Simulation summary

Q: What does r²SCAN+U, with faces that a learned potential relaxed and DFT didn't give for delafossite CuFeO2?
A: The E_f (5 nm NP, from slabs relaxed by MLIP, not DFT) is -1.170 eV/atom.

Q: What does DFT (r2SCAN) give for the (0001) facet of AsCu3 (P63/mmc)?
A: The surface formation energy is 0.86 J m⁻².